First-principles data

formula, symmetry, theory, result
LaRhIr, Imma, r²SCAN, average Bader volume per La atom 19.0 Å3; average Bader volume per Rh atom 17.6 Å3; average Bader volume per Ir atom 19.9 Å3
Au2Zn2In, I4/mmm, r²SCAN, average Bader volume per Au atom 23.0 Å3; average Bader volume per Zn atom 13.4 Å3; average Bader volume per In atom 19.1 Å3
AgNiTe₄, "P2/m, no. 10", r2SCAN+rVV10, average Bader volume per Ag atom 19.8 Å3; average Bader volume per Ni atom 12.8 Å3; average Bader volume per Te atom 28.7 Å3
Pd6Ag5Au, C2/m, r²SCAN, average Bader volume per Pd atom 16.2 Å3; average Bader volume per Ag atom 15.4 Å3; average Bader volume per Au atom 17.9 Å3
Ba, Fddd, r²SCAN, average Bader volume per Ba atom 65.7 Å3
Cu₂Si, "C2/m, no. 12", r²SCAN, average Bader volume per Cu atom 11.5 Å3; average Bader volume per Si atom 13.6 Å3
Sr₂Co₂Si₂C, "C2/m, no. 12", r²SCAN, average Bader volume per Sr atom 18.5 Å3; average Bader volume per Co atom 15.5 Å3; average Bader volume per Si atom 23.2 Å3; average Bader volume per C atom 14.3 Å3
Sc₂RhSi₃, "P6₃/mmc, no. 194", r²SCAN, average Bader volume per Sc atom 11.0 Å3; average Bader volume per Rh atom 22.6 Å3; average Bader volume per Si atom 18.6 Å3
matlockite PbClF, -, r²SCAN, average Bader volume per Pb atom 20.9 Å3; average Bader volume per Cl atom 27.6 Å3; average Bader volume per F atom 12.8 Å3
Sr₂AuAl₇, "P-4m2, no. 115", r²SCAN, average Bader volume per Sr atom 19.4 Å3; average Bader volume per Au atom 32.7 Å3; average Bader volume per Al atom 20.8 Å3
Na₆MoN₄, "P6₃mc, no. 186", r²SCAN, average Bader volume per Na atom 9.4 Å3; average Bader volume per Mo atom 11.7 Å3; average Bader volume per N atom 23.0 Å3
Ni₆B₂P, "Immm, no. 71", r²SCAN, average Bader volume per Ni atom 9.7 Å3; average Bader volume per B atom 6.7 Å3; average Bader volume per P atom 12.2 Å3